Computed values

Formula, Symmetry, Functional, Formation energy [eV/atom]
PbHg₂MgTe₄, I-4, DFT-r2SCAN, -0.40
In₃P₂As, C222, PET-OMAD-S+D3(BJ) (machine-learned potential), -0.14
ScInAl2O6, P-3m1, DFT-r2SCAN, -3.06
AgHg₂GaSe₂S₂, Cm, DFT-HSE06, -0.39
In₂GaAlP₄, I-4, DFT-r2SCAN, -0.50
LiAuTe, F-43m, PET-MAD-S 1.6 (machine-learned potential), -0.62
CdZn₂S₂Se, I-4m2, DFT-PBEsol, -0.69
Cu₂InAlSe₂S₂, P1, PET-MAD-S 1.6 (machine-learned potential), -0.74